We ran LDA on LaHg2Tl (Fm-3m) (remark: doubtful) and found that its DOS within ~0.2 eV of E_F is 0.352 states/eV per atom.